Calculated properties

According to PBE, Ta₂PdS₆ [C2/m] has a density of states within about 0.2 eV of the Fermi level of 0.134 states/eV per atom.
According to PBEsol, the (100) surface plane of Co₂ZrSi₂ [I4/mmm] (7.4 Å thick) has a density of states within about 0.2 eV of the Fermi level of 1.006 states/eV per atom.
At the PBE level, Fe₂CoNi [P4/mmm] shows a density of states within about 0.2 eV of the Fermi level of 1.187 states/eV per atom, a mean Fermi velocity of 2.261 10⁵ m/s, a spin polarisation near the Fermi level of -76.92 % and a largest spin moment on one atom of 2.691 μB.
At the PBEsol level, the (110) surface plane of B2 MgAu [Pm3̄m] (6.9 Å thick) (remark: doubtful) shows a density of states within about 0.2 eV of the Fermi level of 0.336 states/eV per atom.
According to PBE, the (100) surface plane of Co₂InSb [C2/m] (12.1 Å thick) has a density of states within about 0.2 eV of the Fermi level of 0.934 states/eV per atom.
According to PBE, β-ZrSi [Cmcm] has a density of states within about 0.2 eV of the Fermi level of 0.276 states/eV per atom.
At the PBE level, MoAg [P2₁/m] shows a density of states within about 0.2 eV of the Fermi level of 0.530 states/eV per atom and a mean Fermi velocity of 4.949 10⁵ m/s.
According to PBEsol, the (112̄0) surface plane of PtSeTe [P3m1] (9.8 Å thick) has a density of states within about 0.2 eV of the Fermi level of 0.287 states/eV per atom.